Computed values

compound  case  theory  remark  closest argon–oxygen distance, charge state 0 [Å]
paratellurite (TeO2)  Ar interstitial defect  HSE  this charge state isn't settled  2.58